Within r²SCAN, Sr3ScInSb4 (Cc) is found to have a mass density of 4.77 g cm⁻³, an E_hull (compound itself excluded from the hull) of 53 meV atom⁻¹ and an E_coh per atom of 3.48 eV/atom.
Within r²SCAN+rVV10, NbMn2 (I4/mmm) is found to have a mass density of 7.32 g cm⁻³, an E_hull (compound itself excluded from the hull) of 59 meV atom⁻¹, an E_coh per atom of 4.58 eV/atom and a DOS at EF of 0.48 per eV per atom.